Within SevenNet-0+D3(BJ) (machine-learned potential), a neutral Se vacancy (next to 3 Bi) in BiGaSe3 (P-1) (30-atom cell, from the pure elements) is found to have a formation energy E_f of 1.1 eV. Within DFT (PBEsol), BaSr2Fe2O6 (I4/mmm) (remark: not the ground state) is found to have a C13 of 65.18 GPa, a C33 of 208.2 GPa, a C44 of 57.31 GPa, a largest atomic spin magnetic moment of 3.225 Bohr magnetons, a ν_H of 0.241 and a longitudinal sound velocity v_l (polycrystalline) of 5.546 km s⁻¹. Within DFT (r2SCAN), a 2D sheet of Al6TeSe5 is found to have a mixing enthalpy ΔH_mix with respect to AlTe and AlSe in the same 2D structure of 7.062 meV/atom. Within DFT (r2SCAN), a neutral Ti vacancy in Ba2TiFeO6 (Fm-3m) (40-atom cell) is found to have a density of states within about 0.4 eV of the Fermi energy of 0.422 states/eV per atom, a spin polarization near the Fermi level of -4.13 %, a net spin magnetic moment per cell of 12.27 Bohr magnetons and a largest atomic spin magnetic moment of 2.583 Bohr magnetons. the D024 TiPt3(0001) surface (P63/mmc) (4.5 Å thick) was studied in optB88-vdW (remark: doubtful: it includes the strain energy of another functional's geometry), where its γ_surf equals 1.9 J/m^2. In substituting for Ni in Ni2GeO4 (Fd-3m) (1 in 8) was studied in hybrid DFT (HSE06) (remark: doubtful: the moment doesn't fit the electron count, so bands are partly filled on this k-mesh), where its computed maximum bandgap in the neighbourhood of the Fermi energy equals 3.060 eV, its computed energy gap between occupied and unoccupied states equals 0.000 eV, its net spin magnetic moment per cell equals 13.5 Bohr magnetons and its largest atomic spin magnetic moment equals 1.713 Bohr magnetons. The point defect Nb_Ti in tetragonal Ti-In-Al compound Ti2InAl (P4/mmm) (1/16 substitution) was studied in optPBE-vdW, where its density of states within about 0.4 eV of the Fermi energy equals 0.800 states/eV per atom. Within hybrid DFT (HSE06), the point defect O_i[0] in rhombohedral Sr2BiNbO6 (strontium bismuth niobium oxide) (R3) (30-atom host supercell) is found to have a computed energy gap between occupied and unoccupied states of 1.437 eV.